First-principles data

According to r2SCAN+U, Cu2CoSiO5 (C2/m) has a min ω_opt(Γ) of 111 cm⁻¹. At the r2SCAN+U level, MgCrP2O7 (C2, monoclinic) shows a min ω_opt(Γ) of 64 cm⁻¹. According to r2SCAN+D4, Ga2Se5 (C2/m, monoclinic) has a min ω_opt(Γ) of -71 cm⁻¹ and a wavenumber of the highest vibrational mode at the Brillouin zone center with TO–LO splitting of 311 cm⁻¹. At the r2SCAN level, Y3MnO7 (C2221) shows a min ω_opt(Γ) of 89 cm⁻¹. At the r2SCAN level, Fe2Pd (Fd-3m, cubic) shows a min ω_opt(Γ) of 102 cm⁻¹ and a maximum zone-center phonon frequency without the nonanalytic correction of 425 cm⁻¹. At the r2SCAN+U level, MnUO4 (Imma) shows a min ω_opt(Γ) of 41 cm⁻¹. At the r2SCAN level, Gd4Mo4O11 (Pbam, orthorhombic) shows a min ω_opt(Γ) of 46 cm⁻¹. According to r2SCAN+U+rVV10, α-manganese(II) molybdate has a min ω_opt(Γ) of -23 cm⁻¹.